DFT results

Calculations on AlPt (C2/m, No. 12) with LDA (remark: doubtful: it includes the strain energy of another functional's geometry) yield an E − E(P213) of 71.99 meV atom⁻¹.